Calculated properties

Crystal & Case & Functional & Remark & ΔE_ads relative to the clean surface (positive = weaker adsorption) [eV] \\
\hline
NH3 adsorbed on Ru(0001) precovered with 2.5 acac per nm² & 1.59 nm² cell, acac: acetylacetonate & RPBE//rev-vdW-DF2 & the same calculation in rev-vdW-DF2 missed its lab check on clean surfaces; the clean surface's cell may differ in width & -0.17 \\
MoCl4 on O-precovered Mo(110) (10.7 O/nm²) & 1.12 nm² surface supercell & rev-vdW-DF2 & this method missed its lab check on clean surfaces; it may split as it lands; a ligand has nearly left the adsorbed molecule; an adsorbed state may be short-lived; the layer has a lower arrangement that the search missed & 2.83 \\
Ir(MeCp) adsorbed on Ir(111) precovered with 5.0 O per nm² & 1.61 nm² surface supercell & RPBE//rev-vdW-DF2 & the same calculation in rev-vdW-DF2 missed its lab check on clean surfaces; the clean surface's cell may differ in width & 0.16 \\
chemisorbed H atom on acac-modified Rh(111) (ligand density 1.3 nm⁻²) & 1.57 nm² cell, acac: acetylacetonate & RPBE//rev-vdW-DF2 & the same calculation in rev-vdW-DF2 missed its lab check on clean surfaces; the clean surface's cell may differ in width & 0.02 \\
PF3(ads) on (Al,Ni)-terminated NiAl(110) with Al(CH3)(ads) already present at 4.9 nm⁻² & 1.64 nm² surface supercell & rev-vdW-DF2 & this method missed its lab check on clean surfaces; the clean surface's cell may differ in width & -0.07 \\
atomic H adsorbed on Ni/Si-terminated NiSi(111) precovered with 1.3 (Cp) per nm² & 1.54 nm² surface supercell & rev-vdW-DF2 & this method missed its lab check on clean surfaces; the clean surface's cell may differ in width & -0.02 \\